DFT results

the reaction CH3OH* → CH3O* + H* on Mo(110) precovered with 2.7 CH2CHCH2 per nm², 1.12 nm² cell
functional: RPBE//rev-vdW-DF2
remark: not checked against measurements
reaction energy (each species adsorbed separately): -1.31 eV

CH2NH2* dissociation into CH2* and NH2* on Ru(10-15)
functional: rev-vdW-DF2
remark: not checked against measurements
reaction energy (each species adsorbed separately): -0.62 eV